## IrSi2 (space group Cmce)
r²SCAN results
spectral reflectance R(λ) at 450 nm: 31 %
spectral reflectance R(λ) at 550 nm: 39 %
spectral reflectance R(λ) at 633 nm: 46 %
spectral reflectance R(λ) at 650 nm: 46 %

## Mg3IrPd2 (space group Cmmm)
r²SCAN results
spectral reflectance R(λ) at 450 nm: 56 %
spectral reflectance R(λ) at 550 nm: 61 %
spectral reflectance R(λ) at 633 nm: 64 %
spectral reflectance R(λ) at 650 nm: 64 %